M-YTaO4 (space group C2/c), (010) surface; band alignment (HSE06, as a correction to r2SCAN); HSE06 conduction band offset relative to cubic SiC 1.44 eV; HSE06 VBO for holes coming from cubic SiC 2.04 eV; HSE06 limiting barrier height for carriers from cubic SiC at the most stable facet 1.44 eV
SiSe (space group Cmc21); r2SCAN+rVV10; E_b (hydrogenic donor) 83.1 meV; donor Bohr radius 8.9 Å; static dielectric constant for point-charge screening 9.9
trigonal Ti3WRh2 (space group No. 164); DFT (r2SCAN); magnetization M 0.00 μB/atom
rhombohedral Na2ICl (space group No. 166); DFT (r2SCAN); crystal density 3.12 g/cm3; formation energy ΔE_cp relative to the most competing phases 36 meV per atom; cohesive energy E_c 2.93 eV atom⁻¹
orthorhombic inverse perovskite Ca3SiO (space group No. 62), H interstitial; a hydrogen-like model (on r2SCAN's band mass) (remark: a hydrogen-like estimate); donor level below the CBM 0.00 eV; deepest defect level measured from the nearest band edge 0.00 eV
triclinic In5SnSb3Te (space group No. 1); DFT (r2SCAN); formation energy -0.24 eV atom⁻¹
monoclinic Ba2Ho(BO3)2Cl (space group No. 11), (001) surface plane, atoms: as cut, against: CdTe; band alignment in G0W0 (on r2SCAN's bands) (remark: 4f levels left out); ionization energy (G0W0) 5.60 eV; electron affinity χ at the G_0W_0 level -1.25 eV; E_CBM − E_CBM(CdTe) at the G₀W₀ level 5.74 eV; G₀W₀ VBO for holes coming from CdTe -0.69 eV; G0W0 limiting barrier height from CdTe -0.69 eV
hexagonal barium gallate (space group No. 173), (10-11) surface plane; DFT (r2SCAN); specific surface energy 1.14 J/m^2